Relaxed structures from a DFT study of N2H4 adsorbed on Ir(211) precovered with 1.8 CH2CHCH2 per nm²

They can include metastable forms and reference structures, such as a clean host or a free molecule. Learned potentials proposed many of the starting structures, and made any amorphous part.

A slab (C6H14Ir72N2), relaxed in rev-vdW-DF2 with the first 36 atoms held:
94
Lattice="10.5678 0 0 -2.1136 10.3543 0 0 0 25" pbc="T T F"
Ir 9.511 0.863 6
Ir 7.397 2.589 6
Ir 5.284 4.314 6
Ir 3.17 6.04 6
Ir 1.057 7.766 6
Ir -1.057 9.492 6
Ir 3.523 0 6.788
Ir 1.409 1.726 6.788
Ir -0.705 3.451 6.788
Ir 7.75 5.177 6.788
Ir 5.636 6.903 6.788
Ir 3.523 8.629 6.788
Ir 5.988 0.863 7.575
Ir 3.875 2.589 7.575
Ir 1.761 4.314 7.575
Ir -0.352 6.04 7.575
Ir 8.102 7.766 7.575
Ir 5.988 9.492 7.575
Ir 0 0 8.363
Ir 8.454 1.726 8.363
Ir 6.341 3.451 8.363
Ir 4.227 5.177 8.363
Ir 2.114 6.903 8.363
Ir 0 8.629 8.363
Ir 2.466 0.863 9.151
Ir 0.352 2.589 9.151
Ir 8.806 4.314 9.151
Ir 6.693 6.04 9.151
Ir 4.579 7.766 9.151
Ir 2.466 9.492 9.151
Ir 7.045 0 9.938
Ir 4.932 1.726 9.938
Ir 2.818 3.451 9.938
Ir 0.705 5.177 9.938
Ir -1.409 6.903 9.938
Ir 7.045 8.629 9.938
Ir 9.493 0.841 10.717
Ir 7.381 2.566 10.712
Ir 5.271 4.296 10.707
Ir 3.15 6.02 10.713
Ir 1.04 7.743 10.714
Ir -1.073 9.469 10.709
Ir 1.393 1.707 11.458
Ir 9.851 3.429 11.465
Ir 7.738 5.162 11.46
Ir 5.622 6.882 11.466
Ir 3.51 8.612 11.46
Ir 1.394 10.334 11.455
Ir 6.002 0.868 12.309
Ir 3.88 2.602 12.256
Ir 1.755 4.328 12.308
Ir -0.337 6.046 12.275
Ir 8.104 7.796 12.299
Ir 5.995 9.506 12.283
Ir 0.013 0.007 13.122
Ir 8.469 1.737 13.122
Ir 6.359 3.467 13.116
Ir 4.233 5.195 13.093
Ir 2.12 6.923 13.123
Ir 0.01 8.638 13.124
Ir 2.451 0.837 13.77
Ir 0.358 2.561 13.775
Ir 8.798 4.295 13.778
Ir 6.693 6.026 13.796
Ir 4.562 7.751 13.775
Ir 2.452 9.478 13.774
Ir 4.898 1.681 14.529
Ir 2.788 3.396 14.536
Ir 9.116 6.817 14.537
Ir 0.683 5.136 14.589
Ir 7.011 8.558 14.557
Ir 4.865 10.321 14.571
H 4.696 4.676 15.668
N 4.122 3.948 16.154
H 8.283 1.445 16.425
N 5.002 2.797 16.375
C 0.6 6.353 16.44
C -0.629 7.165 16.439
H 8.108 10.164 16.415
C 7.569 0.613 16.487
H 1.553 6.894 16.452
C 7.415 9.314 16.474
H 5.957 3.11 16.605
H -0.448 8.243 16.55
C 6.008 9.638 16.603
C 0.594 4.952 16.727
H 3.768 4.329 17.045
H 5.363 8.87 17.037
H 6.7 0.809 17.127
H 4.614 2.241 17.144
H -0.34 4.48 17.05
H 9.175 6.807 17.149
H 7.77 8.504 17.118
H 1.488 4.487 17.15

A slab (C6H14Ir72N2), relaxed in rev-vdW-DF2 with the first 36 atoms held:
94
Lattice="10.5678 0 0 -2.1136 10.3543 0 0 0 25" pbc="T T F"
Ir 9.511 0.863 6
Ir 7.397 2.589 6
Ir 5.284 4.314 6
Ir 3.17 6.04 6
Ir 1.057 7.766 6
Ir -1.057 9.492 6
Ir 3.523 0 6.788
Ir 1.409 1.726 6.788
Ir -0.705 3.451 6.788
Ir 7.75 5.177 6.788
Ir 5.636 6.903 6.788
Ir 3.523 8.629 6.788
Ir 5.988 0.863 7.575
Ir 3.875 2.589 7.575
Ir 1.761 4.314 7.575
Ir -0.352 6.04 7.575
Ir 8.102 7.766 7.575
Ir 5.988 9.492 7.575
Ir 0 0 8.363
Ir 8.454 1.726 8.363
Ir 6.341 3.451 8.363
Ir 4.227 5.177 8.363
Ir 2.114 6.903 8.363
Ir 0 8.629 8.363
Ir 2.466 0.863 9.151
Ir 0.352 2.589 9.151
Ir 8.806 4.314 9.151
Ir 6.693 6.04 9.151
Ir 4.579 7.766 9.151
Ir 2.466 9.492 9.151
Ir 7.045 0 9.938
Ir 4.932 1.726 9.938
Ir 2.818 3.451 9.938
Ir 0.705 5.177 9.938
Ir -1.409 6.903 9.938
Ir 7.045 8.629 9.938
Ir 9.493 0.841 10.717
Ir 7.381 2.566 10.712
Ir 5.271 4.295 10.706
Ir 3.15 6.02 10.712
Ir 1.04 7.743 10.714
Ir -1.073 9.468 10.709
Ir 1.393 1.706 11.458
Ir 9.851 3.429 11.465
Ir 7.738 5.161 11.461
Ir 5.622 6.881 11.466
Ir 3.51 8.612 11.46
Ir 1.394 10.334 11.455
Ir 6.002 0.867 12.308
Ir 3.881 2.601 12.255
Ir 1.755 4.328 12.308
Ir -0.337 6.046 12.275
Ir 8.104 7.796 12.3
Ir 5.995 9.505 12.283
Ir 0.013 0.007 13.122
Ir 8.469 1.737 13.122
Ir 6.359 3.467 13.115
Ir 4.233 5.195 13.092
Ir 2.12 6.922 13.123
Ir 0.01 8.638 13.124
Ir 2.451 0.837 13.77
Ir 0.359 2.561 13.775
Ir 8.798 4.295 13.778
Ir 6.692 6.026 13.796
Ir 4.562 7.751 13.775
Ir 2.452 9.478 13.774
Ir 4.897 1.681 14.53
Ir 2.789 3.395 14.537
Ir 9.117 6.817 14.537
Ir 0.684 5.136 14.588
Ir 7.011 8.558 14.557
Ir 4.864 10.32 14.571
H 4.686 4.697 15.669
N 4.127 3.957 16.151
H 8.279 1.442 16.43
N 5.027 2.818 16.358
C 0.604 6.352 16.439
C -0.625 7.166 16.437
H 8.109 10.166 16.414
C 7.567 0.608 16.489
H 1.558 6.893 16.45
H -0.443 8.243 16.548
C 7.418 9.314 16.474
H 5.984 3.146 16.556
C 6.011 9.635 16.603
C 0.596 4.951 16.727
H 3.773 4.324 17.048
H 5.368 8.864 17.037
H 6.698 0.8 17.129
H 4.67 2.266 17.146
H -0.339 4.482 17.051
H 1.49 4.485 17.148
H -1.389 6.808 17.149
H 7.776 8.505 17.117

A slab (C6H14Ir72N2), relaxed in rev-vdW-DF2 with the first 36 atoms held:
94
Lattice="10.5678 0 0 -2.1136 10.3543 0 0 0 25" pbc="T T F"
Ir 9.511 0.863 6
Ir 7.397 2.589 6
Ir 5.284 4.314 6
Ir 3.17 6.04 6
Ir 1.057 7.766 6
Ir -1.057 9.492 6
Ir 3.523 0 6.788
Ir 1.409 1.726 6.788
Ir -0.705 3.451 6.788
Ir 7.75 5.177 6.788
Ir 5.636 6.903 6.788
Ir 3.523 8.629 6.788
Ir 5.988 0.863 7.575
Ir 3.875 2.589 7.575
Ir 1.761 4.314 7.575
Ir -0.352 6.04 7.575
Ir 8.102 7.766 7.575
Ir 5.988 9.492 7.575
Ir 0 0 8.363
Ir 8.454 1.726 8.363
Ir 6.341 3.451 8.363
Ir 4.227 5.177 8.363
Ir 2.114 6.903 8.363
Ir 0 8.629 8.363
Ir 2.466 0.863 9.151
Ir 0.352 2.589 9.151
Ir 8.806 4.314 9.151
Ir 6.693 6.04 9.151
Ir 4.579 7.766 9.151
Ir 2.466 9.492 9.151
Ir 7.045 0 9.938
Ir 4.932 1.726 9.938
Ir 2.818 3.451 9.938
Ir 0.705 5.177 9.938
Ir -1.409 6.903 9.938
Ir 7.045 8.629 9.938
Ir 9.49 0.841 10.72
Ir 7.384 2.565 10.714
Ir 5.268 4.292 10.71
Ir 3.151 6.023 10.708
Ir 1.044 7.744 10.711
Ir -1.076 9.471 10.716
Ir 1.391 1.702 11.458
Ir 9.852 3.436 11.457
Ir 7.731 5.154 11.458
Ir 5.619 6.883 11.461
Ir 3.512 8.611 11.461
Ir 1.394 10.334 11.458
Ir 6.003 0.87 12.277
Ir 3.889 2.601 12.274
Ir 1.776 4.316 12.264
Ir -0.363 6.069 12.278
Ir 8.107 7.781 12.279
Ir 5.995 9.502 12.331
Ir 0.009 0.015 13.118
Ir 8.464 1.743 13.124
Ir 6.35 3.452 13.13
Ir 4.23 5.177 13.091
Ir 2.121 6.913 13.145
Ir 0.007 8.638 13.113
Ir 2.466 0.873 13.783
Ir 0.356 2.576 13.776
Ir 8.793 4.297 13.776
Ir 6.682 6.021 13.778
Ir 4.572 7.72 13.78
Ir 2.436 9.468 13.764
Ir 4.885 1.645 14.537
Ir 0.642 5.092 14.49
Ir 2.77 3.432 14.557
Ir 9.153 6.816 14.562
Ir 7.012 8.576 14.555
Ir 4.858 10.286 14.582
H 4.603 4.542 16.021
H 3.33 6.324 16.008
H -1.971 10.012 16.206
N 3.615 4.377 16.267
H -0.098 8.355 16.345
C 5.728 1.937 16.447
C 7.843 9.232 16.376
C 6.827 0.945 16.526
H 6.096 2.969 16.546
C -0.816 7.534 16.455
C 8.359 7.892 16.586
H 7.837 1.317 16.737
H 2.072 5.56 16.694
C 4.434 9.907 16.667
N 3.102 5.647 16.758
H 3.394 9.596 16.809
H 3.611 3.727 17.061
H -0.467 6.713 17.089
H 7.702 7.176 17.087
H 5.163 9.239 17.124
H 7.05 9.55 17.06
H 4.912 1.73 17.163

A slab (C6H14Ir72N2), relaxed in rev-vdW-DF2 with the first 36 atoms held:
94
Lattice="10.5678 0 0 -2.1136 10.3543 0 0 0 25" pbc="T T F"
Ir 9.511 0.863 6
Ir 7.397 2.589 6
Ir 5.284 4.314 6
Ir 3.17 6.04 6
Ir 1.057 7.766 6
Ir -1.057 9.492 6
Ir 3.523 0 6.788
Ir 1.409 1.726 6.788
Ir -0.705 3.451 6.788
Ir 7.75 5.177 6.788
Ir 5.636 6.903 6.788
Ir 3.523 8.629 6.788
Ir 5.988 0.863 7.575
Ir 3.875 2.589 7.575
Ir 1.761 4.314 7.575
Ir -0.352 6.04 7.575
Ir 8.102 7.766 7.575
Ir 5.988 9.492 7.575
Ir 0 0 8.363
Ir 8.454 1.726 8.363
Ir 6.341 3.451 8.363
Ir 4.227 5.177 8.363
Ir 2.114 6.903 8.363
Ir 0 8.629 8.363
Ir 2.466 0.863 9.151
Ir 0.352 2.589 9.151
Ir 8.806 4.314 9.151
Ir 6.693 6.04 9.151
Ir 4.579 7.766 9.151
Ir 2.466 9.492 9.151
Ir 7.045 0 9.938
Ir 4.932 1.726 9.938
Ir 2.818 3.451 9.938
Ir 0.705 5.177 9.938
Ir -1.409 6.903 9.938
Ir 7.045 8.629 9.938
Ir 9.491 0.843 10.716
Ir 7.381 2.566 10.718
Ir 5.271 4.296 10.711
Ir 3.15 6.021 10.713
Ir 1.041 7.744 10.715
Ir -1.073 9.473 10.706
Ir 1.391 1.707 11.457
Ir 9.852 3.433 11.464
Ir 7.735 5.16 11.462
Ir 5.622 6.883 11.463
Ir 3.507 8.615 11.462
Ir 1.397 10.334 11.459
Ir 6 0.861 12.317
Ir 3.885 2.6 12.261
Ir 1.755 4.329 12.309
Ir -0.341 6.046 12.276
Ir 8.121 7.79 12.277
Ir 5.991 9.507 12.277
Ir 0.008 0.004 13.121
Ir 8.472 1.737 13.128
Ir 6.36 3.464 13.125
Ir 4.234 5.201 13.096
Ir 2.12 6.924 13.128
Ir 0 8.637 13.121
Ir 2.447 0.839 13.771
Ir 0.354 2.562 13.775
Ir 8.8 4.293 13.78
Ir 6.693 6.039 13.795
Ir 4.559 7.757 13.779
Ir 2.438 9.474 13.775
Ir 4.889 1.682 14.527
Ir 2.784 3.403 14.536
Ir 9.102 6.819 14.536
Ir 6.977 8.555 14.535
Ir 0.684 5.139 14.593
Ir 4.896 10.327 14.597
H 4.702 4.641 15.697
N 4.107 3.927 16.174
C 8.302 0.073 16.434
H 8.675 1.103 16.41
N 4.955 2.754 16.403
C 0.543 6.407 16.436
H 1.478 6.977 16.415
C -0.705 7.188 16.452
C 7.203 9.362 16.453
H -0.548 8.268 16.573
H 8.23 9.731 16.569
H 5.905 3.043 16.681
C 0.597 5.009 16.733
C 4.808 10.202 16.736
H 4.524 2.19 17.143
H 3.751 4.315 17.061
H -0.314 4.504 17.072
H 4.498 9.208 17.075
H 6.35 0.662 17.188
H 1.513 4.593 17.162
H 9.101 6.809 17.153
H 6.985 8.54 17.154

A slab (C6H14Ir72N2), relaxed in rev-vdW-DF2 with the first 36 atoms held:
94
Lattice="10.5678 0 0 -2.1136 10.3543 0 0 0 25" pbc="T T F"
Ir 9.511 0.863 6
Ir 7.397 2.589 6
Ir 5.284 4.314 6
Ir 3.17 6.04 6
Ir 1.057 7.766 6
Ir -1.057 9.492 6
Ir 3.523 0 6.788
Ir 1.409 1.726 6.788
Ir -0.705 3.451 6.788
Ir 7.75 5.177 6.788
Ir 5.636 6.903 6.788
Ir 3.523 8.629 6.788
Ir 5.988 0.863 7.575
Ir 3.875 2.589 7.575
Ir 1.761 4.314 7.575
Ir -0.352 6.04 7.575
Ir 8.102 7.766 7.575
Ir 5.988 9.492 7.575
Ir 0 0 8.363
Ir 8.454 1.726 8.363
Ir 6.341 3.451 8.363
Ir 4.227 5.177 8.363
Ir 2.114 6.903 8.363
Ir 0 8.629 8.363
Ir 2.466 0.863 9.151
Ir 0.352 2.589 9.151
Ir 8.806 4.314 9.151
Ir 6.693 6.04 9.151
Ir 4.579 7.766 9.151
Ir 2.466 9.492 9.151
Ir 7.045 0 9.938
Ir 4.932 1.726 9.938
Ir 2.818 3.451 9.938
Ir 0.705 5.177 9.938
Ir -1.409 6.903 9.938
Ir 7.045 8.629 9.938
Ir 9.491 0.843 10.716
Ir 7.381 2.566 10.718
Ir 5.271 4.296 10.711
Ir 3.15 6.021 10.713
Ir 1.041 7.744 10.715
Ir -1.072 9.472 10.706
Ir 1.391 1.707 11.457
Ir 9.852 3.433 11.464
Ir 7.736 5.16 11.462
Ir 5.623 6.883 11.463
Ir 3.508 8.615 11.463
Ir 1.397 10.334 11.459
Ir 6.001 0.861 12.317
Ir 3.885 2.6 12.261
Ir 1.755 4.329 12.309
Ir -0.34 6.046 12.276
Ir 8.121 7.79 12.277
Ir 5.992 9.507 12.277
Ir 0.009 0.004 13.121
Ir 8.473 1.737 13.128
Ir 6.36 3.464 13.125
Ir 4.234 5.202 13.096
Ir 2.12 6.924 13.128
Ir 0.001 8.638 13.121
Ir 2.447 0.839 13.771
Ir 0.355 2.561 13.774
Ir 8.8 4.292 13.779
Ir 6.694 6.039 13.795
Ir 4.56 7.758 13.78
Ir 2.439 9.475 13.775
Ir 4.89 1.682 14.528
Ir 2.785 3.402 14.536
Ir 9.105 6.818 14.536
Ir 6.979 8.554 14.535
Ir 0.683 5.139 14.592
Ir 4.897 10.329 14.597
H 4.703 4.646 15.691
N 4.109 3.933 16.17
C 8.323 0.066 16.43
H 8.712 1.09 16.39
N 4.959 2.761 16.4
C 0.553 6.395 16.438
H 1.494 6.956 16.425
C -0.689 7.188 16.448
C 7.207 9.341 16.459
H -0.521 8.268 16.56
H 8.239 9.695 16.585
H 5.91 3.052 16.675
C 0.589 4.996 16.732
C 4.826 10.224 16.737
H 4.531 2.199 17.143
H 3.754 4.322 17.057
H -0.329 4.501 17.065
H 4.498 9.24 17.089
H 6.388 0.7 17.186
H 1.498 4.567 17.162
H 9.115 6.822 17.152
H 6.969 8.521 17.156
